With PBEsol ΔSCF on r2SCAN+rVV10 geometries, we obtain for a surface Zn atom (bonded to 3 O, and to Cl of the adsorbate; 1.4 Å below the adsorbate-free surface's top heavy atom) beside the adsorbed product of the step O-H* + AlCl3 → O-AlCl2* + HCl on hydroxylated (0001) slab of wurtzite ZnO (bridging OH: 5.6 nm⁻²) (coverage 0.92 per nm²) (remark: its lab check passed, but had no case like this; the slab has an unscreened polarization field; the slab's own field lowers the top's lines by roughly 0.2 eV against the substrate's; the product may have lower forms) a Zn 2p3/2 core-level shift with respect to the substrate line of 0.36 eV.

With PBEsol ΔSCF on r2SCAN+rVV10 geometries, we obtain for a surface Zn atom (bonded to 3 O, and to Cl of the adsorbate; 0.9 Å below the adsorbate-free surface's top heavy atom) beside intact adsorbed TaCl5 on non-crystalline InGaZnO4 carrying 6.9 OH per nm² of surface (coverage 0.86 per nm²) (remark: its lab check passed, but had no case like this; one small patch, and a learned potential made the glass; the surface is metastable, as it has a lower form; at best metastable, as a reacted form is lower; a bond of the surface opens) a Zn 2p3/2 core-level shift with respect to the substrate line of 0.44 eV.